{"formula": "L12 Al₃Ti", "case": "under uniaxial strain of +1% in the [110] direction", "xc": "HSE12s", "cell volume per atom [Å^3/atom]": 16}
{"formula": "tetragonal Se₂Te", "sg": "P4₁2₁2", "xc": "DFT (r2SCAN)", "formation energy [eV/atom]": 0.1}
{"formula": "rhombohedral ordered Sc₀.₅Al₀.₅N", "sg": "R3m", "case": "biaxially strained by +3% in the (0001) plane", "xc": "DFT (r2SCAN)", "E_strained − E_unstrained [meV per atom]": 22.15, "mean in-plane stress (negative in compression) [GPa]": 9.227}
{"formula": "rhombohedral AlInO₆TiZn", "sg": "R3", "xc": "r2SCAN+D3(BJ)", "average ε∞": 4.532, "long-wavelength refractive index n∞ averaged over polarisation directions": 2.129, "ne − no": -0.126}
{"formula": "tetragonal AsBi₂N", "sg": "P4/mmm", "xc": "hybrid DFT (HSE06)", "remark": "doubtful", "Fermi velocity averaged over the Fermi surface [10⁵ m/s]": 5.271}
{"formula": "trigonal Cd₂HgSeTe₂", "sg": "P3m1", "xc": "Stillinger-Weber (force field)", "lowest optical phonon frequency at Γ (imaginary shown as negative) [cm^-1]": 40.25}
{"formula": "tetragonal Cu₂O₄Si", "sg": "I4̄2d", "xc": "rMS-RPBEl", "D(E) averaged from about 0.4 eV below to about 0.4 eV above EF [states/eV per atom]": 0.409, "spin polarisation of the electronic states near the Fermi level [%]": -70.53, "max. atomic spin moment ms [μB]": 0.686}
{"formula": "cubic BaF₆Th", "sg": "Fm3̄m", "xc": "hybrid DFT (HSE06)", "remark": "without LO-TO splitting", "highest Γ-point phonon frequency [cm^-1]": 549}
{"formula": "orthorhombic CdMgSe₅Zn₃", "sg": "Imm2", "xc": "DFT (PBEsol)", "remark": "doubtful", "average ε∞": 6.878, "average lattice thermal conductivity at 300 K [W m⁻¹ K⁻¹]": 6.205, "direction-averaged lattice contribution to the thermal conductivity at 300 K with every element isotopically pure [W m⁻¹ K⁻¹]": 6.399, "long-wavelength refractive index n∞ averaged over polarisation directions": 2.623}
{"formula": "ScRhAgAu", "sg": "Pmmm", "xc": "r2SCAN+SOC", "formation energy [eV/atom]": -0.6}
{"formula": "tetragonal B₂Ni₂Zr", "sg": "I4/mmm", "xc": "OFR2", "D(E) averaged from about 0.4 eV below to about 0.4 eV above EF [states/eV per atom]": 0.570}
{"formula": "orthorhombic TaTiW₂", "sg": "Imm2", "xc": "MACE-MPA-0 (machine-learned potential)", "remark": "without LO-TO splitting", "highest Γ-point phonon frequency [cm^-1]": 255}
{"formula": "CsAg2RhF6", "sg": "R-3", "case": "-0.8% uniaxial strain along [11-20]", "xc": "PBEsol+DMFT", "largest screened d-shell local moment in the paramagnetic phase [μB]": 0.000, "highest instantaneous on-site magnetic moment of the d electrons [μB]": 0.805}
{"formula": "rhombohedral As₃Ga₇N₂P₂", "sg": "R3m", "case": "biaxially strained by -0.75% in the (0001) plane", "xc": "DFT (PBEsol)", "lowest optical phonon frequency at Γ (imaginary shown as negative) [cm^-1]": 37.41}
{"formula": "rhombohedral Al₃CuTi₂", "sg": "R3̄m", "xc": "r2SCAN+D3(BJ)", "D(E) averaged from about 0.2 eV below to about 0.2 eV above EF [states/eV per atom]": 0.459, "spin polarisation of the electronic states near the Fermi level [%]": -37.56, "max. atomic spin moment ms [μB]": 0.793}
{"formula": "orthorhombic BeSe₃Te₂Zn₄", "sg": "Imm2", "case": "under uniaxial strain of -0.5% in the [010] direction", "xc": "RS-DDH", "calculated smallest direct gap [eV]": 2.280}